{"formula": "C6Ti5V4", "sg": "P2_1/m, No. 11", "case": "neutral C vacancy, C-rich", "xc": "r2SCAN", "defect formation enthalpy ΔHf [eV]": 2.39}
{"formula": "Ga3MnRh2", "sg": "P-3m1, No. 164", "case": "neutral Mn vacancy, Mn-rich", "xc": "r2SCAN", "defect formation enthalpy ΔHf [eV]": -0.56}